Simulation summary

A C atom (in a molecule with no bond to the surface; bonded to 3 H and C; 0.5 Å below the adsorbate-free surface's top heavy atom) of intact adsorbed GaEt3 on amorphous SiO2 bearing 4.1 OH groups per square nanometer (0.69 nm⁻² coverage) was studied in PBEsol ΔSCF on r2SCAN+rVV10 geometries (remark: its lab check passed, but had no case like this; one small patch, and a learned potential made the glass; the surface is metastable, as it has a lower form), where its core-level C 1s binding energy (from the vacuum level of the adsorbate-free surface, calibrated to one measured line) equals 289.84 eV.